DFT results

crystal; space group; functional; remark; E_form [eV per atom]; observed
vanadium iridium oxide (VIrO4); Cmmm, orthorhombic; TPSS; doubtful: it includes the strain energy of another functional's geometry; -1.54; -
TiWGe2Si2; F222; PET-MAD-S 1.6 (machine-learned potential); -; -0.25; -
Al7NAs6; R3, rhombohedral; DFT-PBEsol; -; -0.50; -
NaAlHfPbO6; R3, rhombohedral; MACE-MPA-0+D3(BJ) (machine-learned potential); -; -2.52; -
ordered RbZnP0.5As0.5; P-6m2, hexagonal; vdW-DF3-opt1; -; -0.46; -
Ca3ZnO4; Pm-3m; AM05; -; -2.61; -
intermetallic Zr2AuCd; P4mm, tetragonal; DFT-PBEsol; -; -0.33; -
Sc2O3; R-3; DFT-PBEsol; -; -3.56; Sc2O3 (Ia-3): formation enthalpy -1909.9 kJ/mol (298 K)
Mg4PtAu3Ga2; C2; DFT-r2SCAN; -; -0.54; -
ScZrSi2Bi2; P4mm; DFT-PBEsol; -; -0.46; -
ordered In0.25Ga0.75P0.25As0.75; Pmm2, orthorhombic; PET-MAD-S 1.6 (machine-learned potential); -; -0.43; -
intermetallic IrCu2Al3; P-3m1, trigonal; DFT-HSE06; -; -0.56; -
lanthanum aluminum germanide (LaAlGe2); P-3m1, trigonal; DFT-r2SCAN; -; -0.63; -
ordered CuIn0.5Ga0.5Se2; I-4, tetragonal; MS0; -; -0.44; -
beryllium cadmium telluride (BeCd3Te4); P3m1, trigonal; PET-OMAD-S+D3(BJ) (machine-learned potential); -; -0.21; -
ScInN2; I41/amd; BLYP; doubtful: it includes the strain energy of another functional's geometry; -0.87; -
TaNbSi3As; Cm; SOGGA; -; -0.27; -
SrMgRh2Ge2; P-3m1; PET-OMat-S (machine-learned potential); -; -0.67; -
MgGeAsP; I2_12_12_1, orthorhombic; WC; doubtful: it includes the strain energy of another functional's geometry; -0.27; -
B2Al4N5As; P3m1, trigonal; DFT-PBEsol; -; -0.81; -
MoZn; P21/m; optB88-vdW; doubtful: it includes the strain energy of another functional's geometry; 0.09; -
barium strontium gold antimonide (BaSrAuSb); F-43m, cubic; DFT-r2SCAN; -; -1.08; -
PbMg2ZnSeTe3; Amm2, orthorhombic; PET-MAD-S 1.6 (machine-learned potential); -; -0.74; -
yttrium aluminum oxide (Y3AlO); Pm-3m, cubic; DFT-PBEsol; -; -1.45; -